Calculated properties

compound	space group	system	theory	remark	result	observed
fluorite-type TiH2	-	uniaxial strain ε = +2.4% along [111]	PET-MAD-S 1.6 (machine-learned potential)	without LO-TO splitting	highest zone-center phonon 1330 cm⁻¹	-
Sr2ZrNbO6	P4/mmm	-	PET-OMat-S (machine-learned potential)	-	lowest optical phonon at the zone centre (negative if imaginary) -125.1 cm⁻¹	-
fcc Au	-	-	DFT-PBE	-	elastic constant C44 39.49 GPa; Poisson's ratio (Hill average) 0.420; longitudinal speed of sound in a polycrystal 3.105 km/s; transverse speed of sound in a polycrystal 1.151 km/s; elastic Debye temperature 147.8 K	C44 41.5 GPa (fcc, single crystal, 298 K, adiabatic), Poisson's ratio 0.42 (fcc), longitudinal speed of sound 3240 m/s (293 K, hard drawn), transverse speed of sound 1200 m/s (293 K, hard drawn), Debye temperature 164 K (calorimetric, from T-cubed law below 20 K)
Al1 As3 Ga5 P3	Pm	(010) in-plane biaxial strain of +1.2%	PBE0@PBE	-	computed band gap 2.2 eV	-
Co2Si	Fm-3m	-	DFT-PBE	-	formation energy -0.2 eV per atom	Co2Si (Pnma): formation enthalpy -115 kJ/mol (298 K)
Re1 S1 Se1	R3m	-	rev-vdW-DF2	-	formation energy -0.3 eV per atom	-
Al4 Pd1 Zn1	I422	(100) in-plane biaxial strain of +2.4%	DFT-PBE	-	lattice constant c 5.141 Å; density 4.659 g/cm³; mean distance to the nearest neighbour 2.641 Å; shortest distance from Pd to its first shell of neighbours 2.571 Å; longest distance from Pd to its first shell of neighbours 2.688 Å; strain normal to the (100) plane -2.637 %	-
Ba1 Hf1 O6 Sn1 Sr1	Pmmm	uniaxial strain ε = +0.8% along [010]	HSE06@PBE	-	computed band gap 5.2 eV	-
NaNbO3	Pm-3m	-	DFT-r2SCAN	-	lattice constant a 3.946 Å; density 4.428 g/cm³; mean distance to the nearest neighbour 2.137 Å; shortest distance from Nb to another atom 1.973 Å	a = 3.9 Å (E2_1 (perovskite type), listed as cubic, diffraction); NaNbO3 (lueshite, Pbcm): density 4.44 g/cm³
O6 Si2 Sn1	C2	(100) in-plane biaxial strain of -1.2%	revPBE+D3(BJ)	-	hole mass (harmonic mean over directions) 2.636 m_e; energy relative to the unstrained cell 0.815 meV/atom; mean in-plane stress, positive in tension -0.860 GPa	-
N4 Si2 Ti1	I-42d	-	DFT-PBEsol	-	computed band gap 2.0 eV	-
cubic perovskite CsCaF3	-	(001) in-plane biaxial strain of -2%	DFT (LDA)	-	volume 17 Å³ per atom	-
ordered WSe1.5S0.5	-	freestanding sheet, +1% in-plane biaxial strain	DFT-PBEsol	doubtful	electron affinity 3.9 eV	-
ordered In0.5Ga0.5As	P3m1	at the lattice parameters of InGaP2	DFT-PBE	-	lowest optical phonon at the zone centre (negative if imaginary) 25.34 cm⁻¹	-
C1 Hf2 N1	Pm	-	TPSS	doubtful: it includes the strain energy of another functional's geometry	formation energy -1.5 eV per atom	-
Mn4SSeTe2	R3m	-	DFT-PBE	-	formation energy -0.2 eV per atom	-